Calculated properties

When the reaction Si-O + NH3 → Si-NH2 + H-O of one molecule with one Si-O bond in a-SiO₂ (at one typical 1.61 Å bond of the attacked SiO4 unit, leaving O shared by 2 Si with a bond angle of 158°, product-state values) is calculated with r²SCAN+rVV10 (remark: a learned potential made the glass), the Bader atomic charge Q of the attacked silicon centre is 3.22 e, the Bader charge on the leaving O atom is -1.47 e, the Bader charge of the molecule-derived N is -1.67 e and the Bader charge q(H) of the transferred atom is 0.65 e.
When the reaction Si-Si + HF → Si-F + H-Si of one molecule with one Si-Si bond in amorphous Si₅₂N₅₆H₁₆ (a model of Si-rich SiN:H at 13 at.% H concentration) (at one 2.33 Å bond picked as typical, with the attacked Si bonded to 3 N and 1 Si, and the leaving Si to 2 N and 2 Si at angles of 102°, 111° and 134° to the bond, at the transition state) is calculated with r²SCAN+rVV10 (remark: the glass is a bond-switching model; other bonds change too), the Bader atomic charge Q of the attacked silicon centre is 2.64 e, the Bader charge on the leaving Si atom is 1.83 e, the Bader charge of the molecule-derived F is -0.74 e and the Bader charge q(H) of the transferred atom is -0.65 e.